{"compound": "clean Cu(110) surface", "system": "tricarbonyl(trimethylenemethane)ruthenium adsorbed, 1.08 nm² periodic slab model", "method": "optB88-vdW//r²SCAN+rVV10", "remark": "not checked against measurements; the adsorbed molecule has a nearly broken bond", "E_ads of the molecule (negative = bound) [eV]": -2.06}